Simulation summary

Task: estimate the PBEsol result for HfCrO2 (space group P321).
Answer: calculated density 9.883 g/cm3, average nearest-neighbor distance ⟨d<sub>NN</sub>⟩ 2.048 Å, length of lattice vector a 5.091 Å, c-axis lattice parameter 5.895 Å and mean distance between the Cr site and its first-shell neighbors 2.115 Å

Task: estimate the SevenNet-0 (machine-learned potential) result for PbCaZr2O6 (space group P4/mmm).
Answer: lowest ω<sub>opt</sub>(Γ) (< 0 if imaginary) -157.2 1/cm

Task: estimate the rSCAN result for Ge<sub>4</sub>S<sub>2</sub>SeTe (space group Pm, #6) (ε<sub>biax</sub> = +2% in the (001) plane, all other strains zero).
Answer: m<sub>e</sub>* 0.25 m_0

Q: What does r²SCAN give for RbCdFeF<sub>6</sub> (space group Imma, #74)?
A: The largest on-site spin moment is 4.260 Bohr magnetons.

Q: What does PET-MAD-S 1.6 (machine-learned potential) give for BaAg<sub>4</sub>La (space group F-43m, #216)?
A: The lowest ω<sub>opt</sub>(Γ) (< 0 if imaginary) is 71.00 1/cm.

Q: What does r2SCAN+rVV10 give for AgCuPdSn (space group F-43m, #216)?
A: The volume per atom is 16.0 Å3/atom.

Q: What does rVV10 give for SnBiBr (space group P3m1)?
A: The ΔE<sub>f</sub> is -0.32 eV/atom.

Q: What does PET-MAD-S 1.6+D3(BJ) (machine-learned potential) give for TiSnSe<sub>4</sub> (space group P3m1, #156) (ε<sub>biax</sub> = +2% in the (0001) plane, all other strains zero)?
A: The total energy per atom referenced to zero strain is 8.566 meV/atom and the mean biaxial stress (tension positive) is 2.690 GPa.

Task: estimate the PBE result for Zr3VN (space group Cmcm) (on the lattice of Zr3AlN).
Answer: near-Fermi-level density of states (DOS, window half-width ≈ 0.2 eV) 0.807 states/eV per atom, spin polarisation in the vicinity of the Fermi level 2.91 % and largest on-site spin moment 1.781 Bohr magnetons

Task: estimate the PBEsol result for Ag<sub>4</sub>InBi (space group P-6m2, #187).
Answer: near-Fermi-level density of states (DOS, window half-width ≈ 0.2 eV) 0.299 states/eV per atom

Task: estimate the WC result for Sn<sub>2</sub>FeNbO<sub>6</sub> (space group P4/mmm, #123) (at a pressure of 3 GPa) (remark: doubtful).
Answer: volume per atom 12.1 Å3/atom

Task: estimate the LDA result for 1T-chromium ditelluride.
Answer: near-Fermi-level density of states (DOS, window half-width ≈ 0.2 eV) 0.543 states/eV per atom, mean Fermi speed 4.745 10⁵ m/s, spin polarisation in the vicinity of the Fermi level 56.08 % and largest on-site spin moment 2.540 Bohr magnetons